DFT results

## InGaN2 [I-42d], electrons
r2SCAN + spin-orbit coupling results
remark: The undoped crystal's own electrons and holes change the coefficient by 10 μV/K or more up to 10¹⁸ per cm³ at 900 K, and the second set's often at heavier doping and lower temperature too. Those values hang on the gap, and on giving electrons and holes the same relaxation time. r2SCAN usually makes a gap too narrow. HSE06 gives these bands a gap of 1.50 eV
highest power factor over relaxation time (300 K): 1.1 ×10¹⁰ W/(m K² s)
highest power factor over relaxation time (600 K): 3.1 ×10¹⁰ W/(m K² s)
highest power factor over relaxation time (900 K): 5.8 ×10¹⁰ W/(m K² s)